Compound & Space group & System & Method & Remark & Result & experimental value \\
\hline
Sn$_2$S$_2$SeTe & P3m1, trigonal & biaxially strained by -0.75% in the ordered crystal's own (0001) plane & optB88-vdW & - & electronic DOS in a window of about ±0.4 eV centered on the Fermi energy 0.270 states/eV per atom & - \\
Ni3Sn-type Mg$_3$Cd & - & - & MACE-MPA-0 (machine-learned potential) & - & volume per atom 21.9 Å³/atom & - \\
FeNiGeSi & P2$_1$, monoclinic & (100) slab, d$_{slab}$ = 9.1 Å & GGA-PBE & doubtful & average nearest-neighbor distance ⟨d$_{NN}$⟩ 2.356 Å; slab thickness between the outermost nuclei 7.667 Å; shortest interatomic distance 2.308 Å & - \\
rock-salt BaO & Fm-3m, cubic & chlorine at the oxygen position, 1 out of 16 & r2SCAN+D3(BJ) & doubtful: the moment doesn't fit the electron count, so bands are partly filled on this k-mesh & calculated maximum gap around the Fermi energy 2.298 eV; calculated electronic gap between occupied and empty levels 0.000 eV & undoped BaO (Fm-3m): band gap = 4.2 eV (single crystal) \\
MgZnSSe & P3m1 & (11-20) surface, 12.1 Å film & LDA & doubtful: it includes the strain energy of another functional's geometry & surface energy 0.44 J/m^2 & - \\
Bi$_2$Sb$_2$STe$_5$ & Cm, monoclinic & - & GGA-PBE & doubtful: it includes the strain energy of another functional's geometry & formation energy per atom -0.14 eV per atom & - \\
rutile MgF$_2$ & P4$_2$/mnm, tetragonal & - & GGA-PBE & - & calculated E$_g$^dir 6.852 eV & optical gap = 11.8 eV (single crystal, approximate one-photon absorption edge) \\
intermetallic Nb$_2$Mo$_3$W & P3m1, trigonal & - & PET-MAD-S 1.6 (machine-learned potential) & - & formation energy per atom -0.04 eV per atom & - \\
Sc2InN3 & Immm & neutral Sc vacancy, 30-atom cell, from the pure elements & LDA & doubtful: it includes the strain energy of another functional's geometry & ΔE$_f$ 9.60 eV & - \\
Ta2MoCo & Fm-3m & - & GGA-PBEsol & - & volume per atom 15.2 Å³/atom & - \\
In2Ga2AlAs5 & R3m & (11-20) surface, 4.1 Å film & GGA-PBEsol & - & average nearest-neighbor distance ⟨d$_{NN}$⟩ 2.443 Å; slab thickness between the outermost nuclei 2.824 Å; shortest interatomic distance 2.396 Å & - \\
iron nickel boride (FeNiB$_2$) & Amm2, orthorhombic & (010) slab, d$_{slab}$ = 4.3 Å & PET-OMat-S (machine-learned potential) & - & surface energy 2.84 J/m^2 & - \\